DFT results

[r2SCAN] rhombohedral Zr5C3N2 in R-3m, rhombohedral, point defect H_i^0, 40-atom simulation cell, with respect to the elemental phases: formation enthalpy = 1.1 eV
[HSE06] BaZn2Si2 in I4/mmm, neutral Si-on-Zn antisite, 25-atom cell, from the pure elements (remark: doubtful: it includes the strain energy of another functional's geometry): formation enthalpy = 1.0 eV
[r2SCAN+SOC] monoclinic ordered Cd0.6Hg0.4Se in Cm, monoclinic, point defect V_Se^0 (site 3 of 3), 30-atom simulation cell, with respect to the elemental phases (remark: doubtful: it includes the strain energy of another functional's geometry): formation enthalpy = 2.2 eV
[SevenNet-l3i5 (machine-learned potential)] hexagonal Hf3Zr3In in P63/m, hexagonal, point defect V_Hf^0, 28-atom simulation cell, with respect to the elemental phases: formation enthalpy = 1.5 eV